Simulation summary

Cs₃Rb₃Zn₂HgTe₃ (space group Imm2) by DFT-PBEsol -> highest zone-centre vibration of the computed cell 82.22 cm⁻¹, energy of mixing from CsRbHgTe and CsRbZnTe in the F-43m structure 0.038 meV/atom
Li2InGaTe4 (space group I-4) by DFT-HSE06 -> highest zone-centre vibration of the computed cell 321.5 cm⁻¹
Hg₃ZnSeS₂Te (space group Cm) by optPBE-vdW -> highest zone-centre vibration of the computed cell 259.6 cm⁻¹, energy of mixing from Hg3ZnS3Te and Hg3ZnSe3Te in the R3m structure 2.272 meV/atom
Sb (space group C2/m) by r2SCAN+D3(BJ) -> highest zone-centre vibration of the computed cell 151.5 cm⁻¹
rock-salt BaSe (space group Fm-3m) by DFT-PBEsol -> highest zone-centre vibration of the computed cell 106.9 cm⁻¹
SbSeI (space group C2/m) by MACE-MPA-0+D3(BJ) (machine-learned potential) -> highest zone-centre vibration of the computed cell 214.1 cm⁻¹
YAt₃ (space group Cmcm) by rVV10 -> highest zone-centre vibration of the computed cell 158.4 cm⁻¹
silver chromium oxide AgCrO₂ (space group Cmcm) by MACE-MPA-0 (machine-learned potential) -> highest zone-centre vibration of the computed cell 612.5 cm⁻¹
PbMgSnHgTe₄ (space group P2/m) by PET-OMat-S (machine-learned potential) -> highest zone-centre vibration of the computed cell 217.0 cm⁻¹
Sb2OS2 (space group Cmc21) by r2SCAN+D3(BJ) (remark: doubtful: it relaxed to a cell whose proportions differ from the given one's by over 8%) -> highest zone-centre vibration of the computed cell 488.9 cm⁻¹
Al₃GaP₂As₂ (space group Amm2) by PET-OMAD-S (machine-learned potential) -> highest zone-centre vibration of the computed cell 412.0 cm⁻¹
calcium lanthanum niobium oxide Ca₂LaNbO₆ (space group I4/m) by DFT-r2SCAN -> highest zone-centre vibration of the computed cell 807.4 cm⁻¹
Al₂GaBAs₄ (space group Pmm2) by DFT-HSE06 -> highest zone-centre vibration of the computed cell 600.8 cm⁻¹
NiAs-type MgS (space group P6₃/mmc) by DFT-PBEsol -> highest zone-centre vibration of the computed cell 410.4 cm⁻¹
MoH (space group P63/mmc) by MACE-MPA-0 (machine-learned potential) -> highest zone-centre vibration of the computed cell 1080 cm⁻¹
Ba-Cd-Sn compound BaCdSn (space group Cmcm) by MACE-MPA-0 (machine-learned potential) -> highest zone-centre vibration of the computed cell 138.1 cm⁻¹
InGa₃NP₂As (space group Pmm2) by DFT-PBEsol -> highest zone-centre vibration of the computed cell 547.6 cm⁻¹, energy of mixing from In4NP2As and Ga4NP2As in the Pmm2 structure -24.25 meV/atom
calcium aluminum carbide CaAl₂C₂ (space group P-3m1) by DFT-r2SCAN -> highest zone-centre vibration of the computed cell 672.0 cm⁻¹
SbAsO₄ (space group I4₁/a) by DFT-HSE06 -> highest zone-centre vibration of the computed cell 814.3 cm⁻¹
BaPbNb2N2O4 (space group I4mm) by MACE-MPA-0 (machine-learned potential) (remark: doubtful: it relaxed to a cell whose proportions differ from the given one's by over 8%) -> highest zone-centre vibration of the computed cell 861.7 cm⁻¹, energy of mixing from PbNbNO2 and BaNbNO2 in the I4cm structure 1.545 meV/atom
strontium aluminum tin oxide SrAl₂SnO₆ (space group R3) by DFT-HSE06 -> highest zone-centre vibration of the computed cell 756.1 cm⁻¹
LaNiGe3 (space group I4mm) by DFT-r2SCAN -> highest zone-centre vibration of the computed cell 250.7 cm⁻¹
Sr₂ScSbO₆ (space group Fm-3m) by DFT (LDA) -> highest zone-centre vibration of the computed cell 843.4 cm⁻¹, Poisson's ratio (Hill average) 0.247, longitudinal speed of sound in a polycrystal 7.377 km/s, transverse speed of sound in a polycrystal 4.275 km/s, elastic Debye temperature 604.5 K
RbCuAg₂TeSe (space group Cm) by DFT-HSE06 -> highest zone-centre vibration of the computed cell 286.1 cm⁻¹, energy of mixing from RbCu3TeSe and RbAg3TeSe in the P3m1 structure -4.291 meV/atom
magnesium hafnium oxide MgHfO₃ (space group R3c) by DFT-HSE06 -> highest zone-centre vibration of the computed cell 767.1 cm⁻¹
MgNiO2 (space group Pmmm), -3% uniaxial strain along [001] by rigid-ion Morse (force field) -> highest zone-centre vibration of the computed cell 728.2 cm⁻¹, energy relative to the unstrained cell 7.953 meV/atom, uniaxial stress, positive in tension -9.606 GPa
CuGaSeTe (space group I2₁2₁2₁) by PET-OMAD-S (machine-learned potential) -> highest zone-centre vibration of the computed cell 217.8 cm⁻¹
rock-salt InN (space group Fm-3m) by DFT-HSE06 -> highest zone-centre vibration of the computed cell 511.1 cm⁻¹
CaZrGe₂O₇ (space group C2) by DFT-r2SCAN -> highest zone-centre vibration of the computed cell 896.7 cm⁻¹
Ba₂Ac₂O₄IBr (space group Amm2) by MACE-MPA-0 (machine-learned potential) -> highest zone-centre vibration of the computed cell 506.4 cm⁻¹, energy of mixing from BaAcO2I and BaAcO2Br in the I4mm structure 8.025 meV/atom
K₂AuBr₃Cl (space group Amm2) by HSEsol -> highest zone-centre vibration of the computed cell 248.0 cm⁻¹, energy of mixing from K2AuBr4 and K2AuCl4 in the P4/mmm structure -0.359 meV/atom
BeAu₂SiSe₄ (space group I-42m) by DFT-PBEsol -> highest zone-centre vibration of the computed cell 495.0 cm⁻¹